DFT results

* Cs₂PtF₆ (space group No. 164): r2SCAN+SOC valence-band split-off energy 0.68 eV, spin splitting of the valence band 0.00 meV, linear-in-k valence-band spin-splitting parameter 0.00 eV Å, magnitude of the conduction-band spin splitting 0.00 meV, conduction band spin splitting parameter αc 0.00 eV Å
* Al₂BiSb (space group No. 122): r2SCAN+SOC valence-band split-off energy 1.40 eV, spin splitting of the valence band 0.00 meV, magnitude of the conduction-band spin splitting 0.00 meV
* Ca₆Te₅Se (space group No. 12): r2SCAN+SOC valence-band split-off energy 0.82 eV, spin splitting of the valence band 0.00 meV, linear-in-k valence-band spin-splitting parameter 0.00 eV Å, magnitude of the conduction-band spin splitting 0.00 meV, conduction band spin splitting parameter αc 0.00 eV Å
* C₁₂H₃₀Cl₃CoN₆ (space group No. 148): r2SCAN+SOC valence-band split-off energy 0.10 eV, spin splitting of the valence band 0.00 meV, linear-in-k valence-band spin-splitting parameter 0.00 eV Å, magnitude of the conduction-band spin splitting 0.00 meV, conduction band spin splitting parameter αc 0.00 eV Å
* CsAg3Cd4F12 (space group Im-3): r2SCAN+SOC valence-band split-off energy 0.001 eV, spin splitting of the valence band 0.00 meV, linear-in-k valence-band spin-splitting parameter 0.00 eV Å, magnitude of the conduction-band spin splitting 0.00 meV, conduction band spin splitting parameter αc 0.00 eV Å
* cubic perovskite CsCaBr₃ (space group No. 221): r2SCAN+SOC valence-band split-off energy 0.26 eV, spin splitting of the valence band 0.00 meV, linear-in-k valence-band spin-splitting parameter 0.00 eV Å, magnitude of the conduction-band spin splitting 0.00 meV, conduction band spin splitting parameter αc 0.00 eV Å
* ZrRuIrAl (space group No. 216): r2SCAN+SOC valence-band split-off energy 0.26 eV, spin splitting of the valence band 27 meV, magnitude of the conduction-band spin splitting 2 meV
* Zn₂Si₂AsP₃ (space group No. 5): r2SCAN+SOC valence-band split-off energy 0.12 eV, spin splitting of the valence band 2 meV, linear-in-k valence-band spin-splitting parameter 0.18 eV Å, magnitude of the conduction-band spin splitting 0.00 meV
* MgCd₂ZnTe₄ (space group No. 82): r2SCAN+SOC valence-band split-off energy 0.84 eV, spin splitting of the valence band 0.00 meV, magnitude of the conduction-band spin splitting 0.00 meV
* Ca₂ZnAsP (space group No. 36): r2SCAN+SOC valence-band split-off energy 0.15 eV, spin splitting of the valence band 0.00 meV, linear-in-k valence-band spin-splitting parameter 0.11 eV Å, magnitude of the conduction-band spin splitting 0.00 meV
* Sc₂Se₂S (space group No. 12): r2SCAN+SOC valence-band split-off energy 0.34 eV, spin splitting of the valence band 0.00 meV, linear-in-k valence-band spin-splitting parameter 0.00 eV Å, magnitude of the conduction-band spin splitting 0.00 meV, conduction band spin splitting parameter αc 0.00 eV Å
* AgCu₂PSe₄ (space group No. 121): r2SCAN+SOC valence-band split-off energy 0.13 eV, spin splitting of the valence band 17 meV, linear-in-k valence-band spin-splitting parameter 0.37 eV Å, magnitude of the conduction-band spin splitting 0.00 meV
* MgCd₃Se₄ (space group No. 215): r2SCAN+SOC valence-band split-off energy 0.36 eV, spin splitting of the valence band 0.00 meV, magnitude of the conduction-band spin splitting 0.00 meV
* YOBr (space group No. 129): r2SCAN+SOC valence-band split-off energy 0.37 eV, spin splitting of the valence band 0.00 meV, linear-in-k valence-band spin-splitting parameter 0.00 eV Å, magnitude of the conduction-band spin splitting 0.00 meV, conduction band spin splitting parameter αc 0.00 eV Å
* rock-salt RbBr (space group Fm-3m): r2SCAN+SOC valence-band split-off energy 0.49 eV, spin splitting of the valence band 0.00 meV, linear-in-k valence-band spin-splitting parameter 0.00 eV Å, magnitude of the conduction-band spin splitting 0.00 meV, conduction band spin splitting parameter αc 0.00 eV Å
* half-Heusler HfRhAs (space group F-43m): r2SCAN+SOC valence-band split-off energy 0.048 eV, spin splitting of the valence band 12 meV, magnitude of the conduction-band spin splitting 0.00 meV
* Li6CaCl8 (space group Fm-3m): r2SCAN+SOC valence-band split-off energy 0.13 eV, spin splitting of the valence band 0.00 meV, linear-in-k valence-band spin-splitting parameter 0.00 eV Å, magnitude of the conduction-band spin splitting 0.00 meV, conduction band spin splitting parameter αc 0.00 eV Å
* Na₂CdTe₂ (space group No. 72): r2SCAN+SOC valence-band split-off energy 0.80 eV, spin splitting of the valence band 0.00 meV, linear-in-k valence-band spin-splitting parameter 0.00 eV Å, magnitude of the conduction-band spin splitting 0.00 meV, conduction band spin splitting parameter αc 0.00 eV Å
* Ba3AsN (space group P63/mmc): r2SCAN+SOC valence-band split-off energy 0.25 eV, spin splitting of the valence band 0.00 meV, linear-in-k valence-band spin-splitting parameter 0.00 eV Å, magnitude of the conduction-band spin splitting 0.00 meV, conduction band spin splitting parameter αc 0.00 eV Å
* Zn₂TeSe (space group No. 122): r2SCAN+SOC valence-band split-off energy 0.63 eV, spin splitting of the valence band 0.00 meV, magnitude of the conduction-band spin splitting 0.00 meV
* HgCd3Te4 (space group P-43m): r2SCAN+SOC valence-band split-off energy 0.81 eV, spin splitting of the valence band 0.00 meV, magnitude of the conduction-band spin splitting 0.00 meV
* Rb₂KCoH₆ (space group No. 225): r2SCAN+SOC valence-band split-off energy 0.096 eV, spin splitting of the valence band 0.00 meV, linear-in-k valence-band spin-splitting parameter 0.00 eV Å, magnitude of the conduction-band spin splitting 0.00 meV, conduction band spin splitting parameter αc 0.00 eV Å
* Na₈TiP₄ (space group No. 227): r2SCAN+SOC valence-band split-off energy 0.023 eV, spin splitting of the valence band 0.00 meV, linear-in-k valence-band spin-splitting parameter 0.00 eV Å, magnitude of the conduction-band spin splitting 0.00 meV, conduction band spin splitting parameter αc 0.00 eV Å
* CsK2CoH6 (space group R-3): r2SCAN+SOC valence-band split-off energy 0.10 eV, spin splitting of the valence band 0.00 meV, linear-in-k valence-band spin-splitting parameter 0.00 eV Å, magnitude of the conduction-band spin splitting 0.00 meV, conduction band spin splitting parameter αc 0.00 eV Å
* CoTh₆Cl₁₅ (space group No. 229): r2SCAN+SOC valence-band split-off energy 0.34 eV, spin splitting of the valence band 0.00 meV, linear-in-k valence-band spin-splitting parameter 0.00 eV Å, magnitude of the conduction-band spin splitting 0.00 meV, conduction band spin splitting parameter αc 0.00 eV Å
* Fr₃CoH₆ (space group No. 225): r2SCAN+SOC valence-band split-off energy 0.054 eV, spin splitting of the valence band 0.00 meV, linear-in-k valence-band spin-splitting parameter 0.00 eV Å, magnitude of the conduction-band spin splitting 0.00 meV, conduction band spin splitting parameter αc 0.00 eV Å
* Zn2SnSe4 (space group P-42m): r2SCAN+SOC valence-band split-off energy 0.36 eV, spin splitting of the valence band 0.00 meV, linear-in-k valence-band spin-splitting parameter 0.15 eV Å, magnitude of the conduction-band spin splitting 0.00 meV
* CsLi₃Ca₄Br₁₂ (space group No. 204): r2SCAN+SOC valence-band split-off energy 0.079 eV, spin splitting of the valence band 0.00 meV, linear-in-k valence-band spin-splitting parameter 0.00 eV Å, magnitude of the conduction-band spin splitting 0.00 meV, conduction band spin splitting parameter αc 0.00 eV Å
* LiCaSb (space group No. 62): r2SCAN+SOC valence-band split-off energy 0.62 eV, spin splitting of the valence band 0.00 meV, linear-in-k valence-band spin-splitting parameter 0.00 eV Å, magnitude of the conduction-band spin splitting 0.00 meV, conduction band spin splitting parameter αc 0.00 eV Å
* Fr₄ZrSe₄ (space group No. 121): r2SCAN+SOC valence-band split-off energy 0.31 eV, spin splitting of the valence band 3 meV, linear-in-k valence-band spin-splitting parameter 0.07 eV Å, magnitude of the conduction-band spin splitting 0.00 meV
* CuIn₅Se₈ (space group No. 5): r2SCAN+SOC valence-band split-off energy 0.10 eV, spin splitting of the valence band 0.00 meV, linear-in-k valence-band spin-splitting parameter 0.08 eV Å, magnitude of the conduction-band spin splitting 0.00 meV, conduction band spin splitting parameter αc 0.08 eV Å
* CdZnSi₂As₄ (space group No. 82): r2SCAN+SOC valence-band split-off energy 0.29 eV, spin splitting of the valence band 6 meV, linear-in-k valence-band spin-splitting parameter 0.26 eV Å, magnitude of the conduction-band spin splitting 0.00 meV